First-principles data

DFT-PBEsol predicts that trigonal Sn4InCu2Au (space group No. 164) has an electronic density of states near the Fermi level (within about 0.2 eV) of 0.436 states/eV per atom, a G_Hill of 22.13 GPa, an isotropic Young's modulus in the Voigt–Reuss–Hill (VRH) scheme of 60.45 GPa, an elastic stiffness constant C11 of 101.9 GPa, an elastic stiffness constant C12 of 63.60 GPa and an elastic stiffness constant C13 of 58.86 GPa.
DFT-PBEsol predicts that Sc4GeTe4 (space group C2/m) has an electronic density of states near the Fermi level (within about 0.2 eV) of 0.169 states/eV per atom.
DFT (LDA) predicts that a (0001) thin film of Ni2Fe7 (film thickness ~7 Å, {111}-oriented with respect to the parent cubic axes) has an electronic density of states near the Fermi level (within about 0.2 eV) of 1.678 states/eV per atom, a degree of spin polarisation around E_F of -30.51 % and a largest local magnetic moment (spin contribution) of 2.676 Bohr magnetons.
r2SCAN+rVV10 predicts that the (1 0 0) surface plane of tetragonal NiCoLaP2 (space group No. 119) (7.6 Å thick) has an electronic density of states near the Fermi level (within about 0.2 eV) of 0.537 states/eV per atom, a degree of spin polarisation around E_F of 16.13 % and a largest local magnetic moment (spin contribution) of 1.022 Bohr magnetons.
HLE17 gives the (1 1 0) surface plane of tetragonal ZrScN2 (space group No. 123) (6.8 Å thick) an electronic density of states near the Fermi level (within about 0.2 eV) of 0.226 states/eV per atom.
HSE12 predicts that the (1 1 0) surface plane of tetragonal In2AuPd (space group No. 123) (9.4 Å thick) has an electronic density of states near the Fermi level (within about 0.2 eV) of 0.273 states/eV per atom.
DFT-HSE06 gives the (11-20) surface plane of rhombohedral VWZr2C4 (space group No. 160) (6.3 Å thick) an electronic density of states near the Fermi level (within about 0.2 eV) of 0.281 states/eV per atom.
DFT-HSE06 gives the (11-20) surface plane of trigonal Cu5NiRu2 (space group No. 156) (5.1 Å thick) an electronic density of states near the Fermi level (within about 0.2 eV) of 0.420 states/eV per atom.
DFT-r2SCAN gives the (11-20) surface plane of rhombohedral Y5N (space group No. 166) (5.2 Å thick) an electronic density of states near the Fermi level (within about 0.2 eV) of 1.641 states/eV per atom.
DFT-HSE06 gives a (100) thin film of Al2Co2Ti (thickness ~11 Å, Ge replacing the outermost Al atoms) an electronic density of states near the Fermi level (within about 0.2 eV) of 0.303 states/eV per atom, a degree of spin polarisation around E_F of 22.96 % and a largest local magnetic moment (spin contribution) of 1.845 Bohr magnetons.
DFT-HSE06 gives the (1 0 0) surface plane of tetragonal Zn2Rh2Sr (space group No. 139) (4.3 Å thick) an electronic density of states near the Fermi level (within about 0.2 eV) of 0.475 states/eV per atom.
DFT-r2SCAN predicts that the (001) surface of Sr2AlO4 (space group I4/mmm) (12.4 Å film) has an electronic density of states near the Fermi level (within about 0.2 eV) of 1.067 states/eV per atom.
MS0 predicts that rhombohedral CoW (space group No. 166) has an electronic density of states near the Fermi level (within about 0.2 eV) of 0.705 states/eV per atom, a Fermi-surface average of v_F of 5.073 10⁵ m/s, a degree of spin polarisation around E_F of -4.69 % and a largest local magnetic moment (spin contribution) of 1.662 Bohr magnetons.
HSE03 predicts that MgSc2Ir (space group P4/mmm) has an electronic density of states near the Fermi level (within about 0.2 eV) of 0.453 states/eV per atom.
vdW-DF2 gives the (1 0 1) surface plane of tetragonal IrTa4 (space group No. 87) (9.0 Å thick) an electronic density of states near the Fermi level (within about 0.2 eV) of 0.884 states/eV per atom.
DFT-r2SCAN predicts that the (1 0 0) surface plane of monoclinic Zn6Ag5Au (space group No. 12) (6.8 Å thick) (remark: doubtful: the k-mesh, or the interpolation on it, may be too coarse) has an electronic density of states near the Fermi level (within about 0.2 eV) of 0.374 states/eV per atom.
DFT-PBEsol predicts that hexagonal AlCuCe (space group No. 189) has an electronic density of states near the Fermi level (within about 0.2 eV) of 2.522 states/eV per atom, a degree of spin polarisation around E_F of 53.50 % and a largest local magnetic moment (spin contribution) of 0.404 Bohr magnetons.
DFT-PBEsol gives the (1 1 0) surface plane of orthorhombic Zn3PtCa (space group No. 63) (15.4 Å thick) an electronic density of states near the Fermi level (within about 0.2 eV) of 0.390 states/eV per atom.
DFT-HSE06 gives the (10-10) surface plane of hexagonal GaIr3Hf3Ge2 (space group No. 189) (16.9 Å thick) an electronic density of states near the Fermi level (within about 0.2 eV) of 0.353 states/eV per atom.
DFT-r2SCAN gives the (0001) surface plane of rhombohedral Mo3Ta2 (space group No. 166) (4.6 Å thick) an electronic density of states near the Fermi level (within about 0.2 eV) of 1.156 states/eV per atom.
AM05 predicts that the (10-10) surface plane of trigonal Zn3ZrY2 (space group No. 164) (8.4 Å thick) has an electronic density of states near the Fermi level (within about 0.2 eV) of 1.091 states/eV per atom.
DFT-HSE06 predicts that hexagonal Mn3Ge (space group No. 194) has an electronic density of states near the Fermi level (within about 0.2 eV) of 0.348 states/eV per atom, a degree of spin polarisation around E_F of -7.21 % and a largest local magnetic moment (spin contribution) of 3.360 Bohr magnetons. When Mn3Ge (P63/mmc) is measured, the ordered moment is 2.4 μB (D0_19, for Mn, 77 K, composition Mn3.4Ge).
DFT-PBEsol gives the (11-20) surface plane of rhombohedral V2TiHfN4 (space group No. 160) (6.0 Å thick) an electronic density of states near the Fermi level (within about 0.2 eV) of 0.610 states/eV per atom.
HSEsol predicts that the (0 0 1) surface plane of tetragonal AlCr (space group No. 129) (11.6 Å thick) has an electronic density of states near the Fermi level (within about 0.2 eV) of 0.133 states/eV per atom.
DFT (LDA) predicts that orthorhombic Pd5Co (space group No. 65) has an electronic density of states near the Fermi level (within about 0.2 eV) of 1.474 states/eV per atom, a degree of spin polarisation around E_F of -53.95 % and a largest local magnetic moment (spin contribution) of 2.102 Bohr magnetons.
DFT-HSE06 predicts that monoclinic MoWLa2C3 (space group No. 8) has an electronic density of states near the Fermi level (within about 0.2 eV) of 0.262 states/eV per atom.
DFT-r2SCAN gives the (10-10) surface plane of hexagonal SnRhLa (space group No. 189) (6.4 Å thick) an electronic density of states near the Fermi level (within about 0.2 eV) of 0.611 states/eV per atom.
r2SCAN+SOC predicts that the (11-20) surface of AuInSb (space group P3m1) (10.1 Å film) has an electronic density of states near the Fermi level (within about 0.2 eV) of 0.498 states/eV per atom.
DFT-PBEsol gives the (0 0 1) surface plane of orthorhombic CuTiB (space group No. 63) (6.0 Å thick) an electronic density of states near the Fermi level (within about 0.2 eV) of 0.681 states/eV per atom.
DFT-PBEsol predicts that the (001) surface of Pt2GaSi (space group P21/m) (12.5 Å film) has an electronic density of states near the Fermi level (within about 0.2 eV) of 0.321 states/eV per atom.
DFT-r2SCAN gives tetragonal RuWV (space group No. 129) an electronic density of states near the Fermi level (within about 0.2 eV) of 0.629 states/eV per atom.
DFT-HSE06 gives the (1 0 0) surface plane of orthorhombic Pd4PtMg (space group No. 65) (5.9 Å thick) an electronic density of states near the Fermi level (within about 0.2 eV) of 0.572 states/eV per atom.